First-principles data

When the band of the torsion of OH bonded to Hf (one mode per cell) at the reacting site after the step Hf-O-H* + TiCl4 → Hf-O-TiCl3* + HCl (earlier: HfCl4 binds at O-H and loses Cl as HCl, then H2O replaces the grafted group's Cl with OH, releasing HCl (three times)) on (101) surface of α-cristobalite SiO2 with 4.9 Q³ silanols/nm² (1.6 nm² cell) is calculated with rev-vdW-DF2 (remark: not checked against measurements; the product may have lower forms; less sure, as it couples to atoms that were held), the surface-normal component of the infrared intensity per cell is 13 km/mol.